First-principles data

Formula	System	Method	Remark	Solution energy (from the free gas, negative if bound) [eV]
a-C:H with 36 at.% H (modeled as C$_{96}$H$_{54}$)	one triplet O2 molecule, at one cell's lowest site, centred 2.58 Å from the nearest atom of the undisturbed glass, closest contact O to H 2.51 Å	rev-vdW-DF2 on r2SCAN+rVV10 geometries	not checked against measurements; the glass is a bond-switching model; the search can miss sites where the gas takes an electron or reacts	-0.39